With r²SCAN, we obtain for Pt13Ag13B in R3 an enthalpy of formation of -0.07 eV atom⁻¹.

Calculations on the (001) surface of Y6Hf12Ga4N9 in P-1 with r²SCAN yield a specific surface energy of 1.73 J m-2.

With rev-vdW-DF2, we obtain for Pt3(NH3)2(As2)3 in P21/c an average volume per atom of 13.5 Å³ per atom.

With r²SCAN, we obtain for CoNiB in P4/mbm a mass per unit volume of 8.29 g/cm3, a signed distance to the hull of all other phases (positive above) of 24 meV/atom, a cohesive energy of the solid of 5.41 eV atom⁻¹ and a DOS at E_F of 0.54 per eV per atom.